Simulation summary

| compound | system | method | remark | result |
|---|---|---|---|---|
| *CH$_{3}$CH$_{2}$I → *C$_{2}$H$_{5}$ + *I on Rh(111) predosed with iodine to 5.0 atoms nm⁻² | surface cell area 1.01 nm² | rev-vdW-DF2 | not checked against measurements | reaction energy (each species adsorbed separately) -0.34 eV |
| ZrCl$_{2}$–Cl bond-breaking step ZrCl$_{3}$* → ZrCl$_{2}$* + Cl* on Al-terminated D023-ZrAl$_{3}$(110) | - | optB88-vdW//rev-vdW-DF2 | this method puts whole depositions too far uphill | reaction energy (each species adsorbed separately) -0.16 eV |
| the reaction CH3OH* → CH2OH* + H* on Mo(321) precovered with 10.8 F per nm² | 1.11 nm² cell | RPBE//rev-vdW-DF2 | not checked against measurements | reaction energy (each species adsorbed separately) 0.78 eV |
| Ge(110) surface with each topmost Ge atom bonded to one H atom | etch step (*Ge)(*GeH)GeI2 + HI(g) → (*Ge)GeI3 + *GeH2 (HI breaking the Ge-Ge chain bond; once the site has reacted with 1 HI), 1.36 nm² surface cell | rev-vdW-DF2//r²SCAN+rVV10 | not checked against measurements; other bonds change too | reaction energy (from the separated reactants to the product) -1.50 eV |
| Al(C$_{2}$H$_{5}$)I* → Al(C$_{2}$H$_{5}$)* + I*, Al/Cu-terminated η2-CuAl(001), axes b < c < a | - | optB88-vdW//rev-vdW-DF2 | this method puts whole depositions too far uphill | reaction energy (each species adsorbed separately) -0.09 eV |
| HfO$_{2}$ in non-crystalline form | reaction Hf-O + H2S → Hf-SH + H-O of one molecule with one Hf-O bond, single reaction site chosen for low E$_{TS}$ and low E$_{product}$, 2.08 Å bond, first shell of attacked Hf: 6 O, of leaving O: 3 Hf, θ at O = 106° and 147° relative to the bond | PBE0-D3(BJ) on r²SCAN+rVV10 geometries | the same calculation in r2SCAN+rVV10 missed its lab check on reaction energies; a learned potential made the glass; other bonds change too; the search is unsure in glasses with a metal; the attacked bond doesn't fully break | reaction energy (from the free gas and the empty glass, negative if favourable) -0.13 eV |
| the reaction HCHO* → HCO* + H* on Ir(111) precovered with 1.9 (EtCp) per nm² | 1.61 nm² cell | RPBE//rev-vdW-DF2 | not checked against measurements | reaction energy (each species adsorbed separately) -1.00 eV |
| N$_{2}$* → 2 N* on Al/Ru-terminated RuAl(110) | - | rev-vdW-DF2 | not checked against measurements | reaction energy (each species adsorbed separately) -0.89 eV |
| decomposition of surface-bound CH$_{3}$N(CH$_{3}$)CHCH$_{2}$ to surface-bound N(CH$_{3}$)$_{2}$ and CH$_{2}$CH on aluminum-terminated NiAl(100) | - | RPBE//rev-vdW-DF2 | not checked against measurements | reaction energy (each species adsorbed separately) -0.53 eV |
| step CH$_{3}$CH$_{2}$I* → CH$_{3}$CHI* + H* on TMM-precovered Ru(0001) (2.9 TMM/nm²) | 1.02 nm² cell, tmm: trimethylenemethane | RPBE//rev-vdW-DF2 | not checked against measurements | reaction energy (each species adsorbed separately) 2.08 eV |
| reaction CH$_{3}$C(C)CH* → CH$_{3}$CC* + CH* on Al/Cu-terminated θ-CuAl$_{2}$(101) | - | RPBE//rev-vdW-DF2 | not checked against measurements | reaction energy (each species adsorbed separately) 1.17 eV |
| the reaction Al(acac)(CH3)* → Al(CH3)* + acac* on Pt(111) | acac: acetylacetonate | r²SCAN+rVV10//rev-vdW-DF2 | this method puts whole depositions too far uphill | reaction energy (each species adsorbed separately) 1.21 eV |
| clean (110) surface of InAs | etch step (*AsF)(*F)2InF → the surface without it + InF3(g) (InF3 leaving; once the site has reacted with 3 F2), 1.57 nm² surface cell | rev-vdW-DF2//r²SCAN+rVV10 | not checked against measurements | reaction energy (to the separated products) 1.77 eV; desorption energy of the gaseous product 1.78 eV |
| Al$_{2}$SiO$_{5}$ in non-crystalline form | reaction Si-O + H2 → Si-H + H-O of one molecule with one Si-O bond, minimum over the sampled bonds of this type | r²SCAN+rVV10 | this method missed its lab check on reaction energies; a learned potential made the glass; the search is unsure in glasses with a metal | reaction energy (from the free gas and the empty glass, negative if favourable) 0.47 eV |
| hydroxylated monoclinic ZrO2(-111), with 4.5 bridging OH per nm² | reaction O-Zr(NMe2)3* + OH → O-Zr(NMe2)2(OH)* + NMe2 (ligand's substitution by a radical; following O-H* + Zr(NMe2)4 → O-Zr(NMe2)3* + HNMe2; the grafted Zr is bonded to two O of the surface), 1.33 nm² cell | HSE06-D3(BJ)//r²SCAN+rVV10 | not checked against measurements | reaction energy (from the separated reactants to the separated products) -1.76 eV |
| GaN(10$\bar{1}$0) with all top-layer Ga and N atoms singly terminated by NH$_{2}$ and H, respectively | etch step *NH + HBr(g) → Br (held as an anion, near the surface but with no covalent bond to it) + *NH-H (HBr splitting its H-Br bond), 0.99 nm² surface cell | RPBE//r²SCAN+rVV10 | not checked against measurements | reaction energy (from the separated reactants to the product) 1.21 eV |